Computed values

Within PBEsol, atomic iodine adsorbed on the (0001) surface of Ru in P6_3/mmc, no. 194 ((01-19) vicinal slab, no reconstruction, alternating A/B steps, avg. terrace width 10.5 Å, coverage: 1 I per 8.1 Å of step, site: B step (close-packed, triangular microfacet), I-Ru bonds: 2 edge + 2 terrace + 1 foot) (remark: not checked against measurements; on a coarse k-mesh; may be a saddle) is found to have an E − E(most stable step site) of 0.31 eV.

Within PBEsol, atomic hydrogen adsorbed on the (111) surface of Co in Fm-3m, no. 225 (H in the fcc hollow at the step of unreconstructed (332) (11.3 Å terraces, B step: close-packed, triangular microfacet), one H per 7.3 Å of step length, H–Co coordination 1 (step foot) + 2 (terrace)) (remark: not checked against measurements; on a coarse k-mesh; may be a saddle) is found to have an E − E(most stable step site) of 0.19 eV.